formula & symmetry & theory & net spin moment [μB/atom] \\
\hline
Sr2Bi2Ti2OF2 & I4/mmm & r2SCAN meta-GGA & 0.0 \\
Ca5MnN5 & Pbcm & r2SCAN meta-GGA & 0.0 \\
La4Y5 & I4/mmm, no. 139 & r2SCAN meta-GGA & 0.1 \\
NiSiF6·6H2O & R-3, no. 148 & r2SCAN+U+rVV10 & 0.1 \\
RbPuSbO6 & Imma & r2SCAN meta-GGA & 0.0 \\
Cs2AmF8 & I4/mmm & r2SCAN meta-GGA & 0.3 \\
Ca2BN2 & I4/mmm & r2SCAN meta-GGA & 0.2 \\
Eu2AgTe4 & P-4m2, no. 115 & r2SCAN+rVV10 & 1.9 \\
Sc4Mg3Fe & P4/mmm & r2SCAN meta-GGA & 0.0 \\
NaNpO(PO4) & C2/c, no. 15 & r2SCAN+U & 0.4 \\
MnFe6Ga6 & Immm, no. 71 & r2SCAN meta-GGA & 1.3 \\
C6H4CuN4O2 & P21/c & r2SCAN+rVV10 & 0.0 \\